DFT results

Q: What does r²SCAN+rVV10 give for amorphous Sn79Ge16Ga5 oxide (remark: a learned potential made the glass)?
A: The c$_v$ (harmonic, 500 K) is 0.467 J/g·K and the c$_v$ (harmonic, 600 K) is 0.484 J/g·K.

Q: What does r²SCAN+rVV10 give for amorphous 88.3ZnO·11.7Al$_2$O$_3$ (remark: a learned potential made the glass)?
A: The c$_v$ (harmonic, 100 K) is 0.242 J/g·K, the c$_v$ (harmonic, 150 K) is 0.348 J/g·K, the c$_v$ (harmonic, 200 K) is 0.430 J/g·K, the c$_v$ (harmonic, 250 K) is 0.492 J/g·K, the c$_v$ (harmonic, 300 K) is 0.537 J/g·K and the c$_v$ (harmonic, 400 K) is 0.595 J/g·K.

Q: What does r2SCAN give for Co$_{63}$Ni$_{23}$Hf$_{14}$ glass (remark: a learned potential made the glass; some cells are partly ordered)?
A: The c$_v$ (harmonic, 500 K) is 0.321 J/g·K and the c$_v$ (harmonic, 600 K) is 0.323 J/g·K.

Q: What does r²SCAN+rVV10 give for amorphous 52.9ZrO$_2$·41.3TiO$_2$·5.8Nb$_2$O$_5$ (remark: a learned potential made the glass)?
A: The c$_v$ (harmonic, 500 K) is 0.627 J/g·K and the c$_v$ (harmonic, 600 K) is 0.650 J/g·K.

Q: What does r²SCAN+rVV10 give for amorphous Al$_{0.63}$Si$_{0.32}$B$_{0.05}$O$_{0.955}$N$_{0.47}$ (remark: a learned potential made the glass)?
A: The c$_v$ (harmonic, 100 K) is 0.215 J/g·K, the c$_v$ (harmonic, 150 K) is 0.381 J/g·K, the c$_v$ (harmonic, 200 K) is 0.530 J/g·K, the c$_v$ (harmonic, 250 K) is 0.656 J/g·K, the c$_v$ (harmonic, 300 K) is 0.759 J/g·K and the c$_v$ (harmonic, 400 K) is 0.908 J/g·K.

Task: estimate the r2SCAN result for Fe$_{71}$Ni$_{16}$B$_{13}$ glass (remark: a learned potential made the glass).
Answer: c$_v$ (harmonic, 500 K) 0.469 J/g·K and c$_v$ (harmonic, 600 K) 0.476 J/g·K

Q: What does r²SCAN+rVV10 give for amorphous Ge36Sb18Si15Se31 (remark: a learned potential made the glass)?
A: The c$_v$ (harmonic, 100 K) is 0.207 J/g·K, the c$_v$ (harmonic, 150 K) is 0.253 J/g·K, the c$_v$ (harmonic, 200 K) is 0.278 J/g·K, the c$_v$ (harmonic, 250 K) is 0.293 J/g·K, the c$_v$ (harmonic, 300 K) is 0.301 J/g·K and the c$_v$ (harmonic, 400 K) is 0.311 J/g·K.

Q: What does r²SCAN+rVV10 give for amorphous 77.3SnO$_2$·14.7In$_2$O$_3$·8Ga$_2$O$_3$ (remark: a learned potential made the glass)?
A: The c$_v$ (harmonic, 100 K) is 0.160 J/g·K, the c$_v$ (harmonic, 150 K) is 0.238 J/g·K, the c$_v$ (harmonic, 200 K) is 0.300 J/g·K, the c$_v$ (harmonic, 250 K) is 0.346 J/g·K, the c$_v$ (harmonic, 300 K) is 0.379 J/g·K and the c$_v$ (harmonic, 400 K) is 0.422 J/g·K.

Q: What does r2SCAN give for Ni$_{55}$Mo$_{45}$ glass (remark: a learned potential made the glass)?
A: The c$_v$ (harmonic, 100 K) is 0.194 J/g·K, the c$_v$ (harmonic, 150 K) is 0.254 J/g·K, the c$_v$ (harmonic, 200 K) is 0.283 J/g·K, the c$_v$ (harmonic, 250 K) is 0.299 J/g·K, the c$_v$ (harmonic, 300 K) is 0.308 J/g·K and the c$_v$ (harmonic, 400 K) is 0.317 J/g·K.

Q: What does r2SCAN give for Co$_{50}$Fe$_{36}$B$_{14}$ glass (remark: a learned potential made the glass)?
A: The c$_v$ (harmonic, 100 K) is 0.230 J/g·K, the c$_v$ (harmonic, 150 K) is 0.324 J/g·K, the c$_v$ (harmonic, 200 K) is 0.378 J/g·K, the c$_v$ (harmonic, 250 K) is 0.410 J/g·K, the c$_v$ (harmonic, 300 K) is 0.430 J/g·K and the c$_v$ (harmonic, 400 K) is 0.453 J/g·K.

Q: What does r²SCAN+rVV10 give for amorphous HfO$_{0.819}$N$_{0.787}$ (remark: a learned potential made the glass)?
A: The c$_v$ (harmonic, 100 K) is 0.108 J/g·K, the c$_v$ (harmonic, 150 K) is 0.155 J/g·K, the c$_v$ (harmonic, 200 K) is 0.192 J/g·K, the c$_v$ (harmonic, 250 K) is 0.221 J/g·K, the c$_v$ (harmonic, 300 K) is 0.243 J/g·K and the c$_v$ (harmonic, 400 K) is 0.270 J/g·K.

Task: estimate the r²SCAN+rVV10 result for amorphous B$_{0.53}$Mg$_{0.47}$O$_{0.742}$N$_{0.349}$ (remark: a learned potential made the glass).
Answer: c$_v$ (harmonic, 100 K) 0.299 J/g·K, c$_v$ (harmonic, 150 K) 0.494 J/g·K, c$_v$ (harmonic, 200 K) 0.658 J/g·K, c$_v$ (harmonic, 250 K) 0.794 J/g·K, c$_v$ (harmonic, 300 K) 0.905 J/g·K and c$_v$ (harmonic, 400 K) 1.07 J/g·K

Task: estimate the r²SCAN+rVV10 result for amorphous Al58Sc22Si20 oxide (remark: a learned potential made the glass).
Answer: c$_v$ (harmonic, 100 K) 0.236 J/g·K, c$_v$ (harmonic, 150 K) 0.400 J/g·K, c$_v$ (harmonic, 200 K) 0.541 J/g·K, c$_v$ (harmonic, 250 K) 0.655 J/g·K, c$_v$ (harmonic, 300 K) 0.745 J/g·K and c$_v$ (harmonic, 400 K) 0.872 J/g·K

Task: estimate the r²SCAN+rVV10 result for amorphous Ge$_{18}$Te$_{52}$S$_{30}$ (remark: a learned potential made the glass; the alloy has partly unmixed).
Answer: c$_v$ (harmonic, 100 K) 0.193 J/g·K, c$_v$ (harmonic, 150 K) 0.226 J/g·K, c$_v$ (harmonic, 200 K) 0.245 J/g·K, c$_v$ (harmonic, 250 K) 0.256 J/g·K, c$_v$ (harmonic, 300 K) 0.262 J/g·K and c$_v$ (harmonic, 400 K) 0.269 J/g·K

Task: estimate the r²SCAN+rVV10 result for amorphous (ZrO$_2$)$_{0.87}$(HfO$_2$)$_{0.13}$ (remark: a learned potential made the glass).
Answer: c$_v$ (harmonic, 100 K) 0.163 J/g·K, c$_v$ (harmonic, 150 K) 0.257 J/g·K, c$_v$ (harmonic, 200 K) 0.331 J/g·K, c$_v$ (harmonic, 250 K) 0.384 J/g·K, c$_v$ (harmonic, 300 K) 0.423 J/g·K and c$_v$ (harmonic, 400 K) 0.471 J/g·K

Q: What does r2SCAN give for amorphous Ta$_{65}$N$_{35}$ (remark: a learned potential made the glass; some cells are partly ordered)?
A: The c$_v$ (harmonic, 100 K) is 0.101 J/g·K, the c$_v$ (harmonic, 150 K) is 0.129 J/g·K, the c$_v$ (harmonic, 200 K) is 0.148 J/g·K, the c$_v$ (harmonic, 250 K) is 0.161 J/g·K, the c$_v$ (harmonic, 300 K) is 0.171 J/g·K and the c$_v$ (harmonic, 400 K) is 0.183 J/g·K.

Task: estimate the r²SCAN+rVV10 result for non-crystalline Si0.66Al0.17B0.17OxNy (N/(N+O) = 0.54) (remark: a learned potential made the glass).
Answer: c$_v$ (harmonic, 100 K) 0.209 J/g·K, c$_v$ (harmonic, 150 K) 0.366 J/g·K, c$_v$ (harmonic, 200 K) 0.508 J/g·K, c$_v$ (harmonic, 250 K) 0.631 J/g·K, c$_v$ (harmonic, 300 K) 0.736 J/g·K and c$_v$ (harmonic, 400 K) 0.895 J/g·K

Task: estimate the r²SCAN+rVV10 result for amorphous 40.5ZrO$_2$·15.6Al$_2$O$_3$·24.3TiO$_2$·19.7SiO$_2$ (remark: a learned potential made the glass).
Answer: c$_v$ (harmonic, 500 K) 0.729 J/g·K and c$_v$ (harmonic, 600 K) 0.761 J/g·K

Q: What does r²SCAN+rVV10 give for amorphous Al$_{0.65}$Ca$_{0.19}$B$_{0.16}$O$_{1.302}$N$_{0.069}$ (remark: a learned potential made the glass)?
A: The c$_v$ (harmonic, 100 K) is 0.262 J/g·K, the c$_v$ (harmonic, 150 K) is 0.428 J/g·K, the c$_v$ (harmonic, 200 K) is 0.571 J/g·K, the c$_v$ (harmonic, 250 K) is 0.687 J/g·K, the c$_v$ (harmonic, 300 K) is 0.781 J/g·K and the c$_v$ (harmonic, 400 K) is 0.914 J/g·K.

Task: estimate the r2SCAN result for amorphous Co63Ni23Nb14 (remark: a learned potential made the glass).
Answer: c$_v$ (harmonic, 500 K) 0.381 J/g·K and c$_v$ (harmonic, 600 K) 0.384 J/g·K

Task: estimate the r²SCAN+rVV10 result for amorphous Ga$_6$As$_{36}$Te$_{58}$ (remark: a learned potential made the glass).
Answer: c$_v$ (harmonic, 500 K) 0.234 J/g·K and c$_v$ (harmonic, 600 K) 0.235 J/g·K

Q: What does r2SCAN give for Co$_{66}$Nb$_{18}$Ta$_{16}$ glass (remark: a learned potential made the glass)?
A: The c$_v$ (harmonic, 500 K) is 0.288 J/g·K and the c$_v$ (harmonic, 600 K) is 0.290 J/g·K.

Task: estimate the r²SCAN+rVV10 result for amorphous C92H8 at 2.359 g/cm³ (remark: a learned potential made the glass).
Answer: c$_v$ (harmonic, 500 K) 1.32 J/g·K and c$_v$ (harmonic, 600 K) 1.50 J/g·K

Task: estimate the r²SCAN+rVV10 result for amorphous Ge$_{21}$Te$_{35}$S$_{44}$ (remark: a learned potential made the glass; the alloy has partly unmixed).
Answer: c$_v$ (harmonic, 100 K) 0.210 J/g·K, c$_v$ (harmonic, 150 K) 0.255 J/g·K, c$_v$ (harmonic, 200 K) 0.282 J/g·K, c$_v$ (harmonic, 250 K) 0.299 J/g·K, c$_v$ (harmonic, 300 K) 0.309 J/g·K and c$_v$ (harmonic, 400 K) 0.320 J/g·K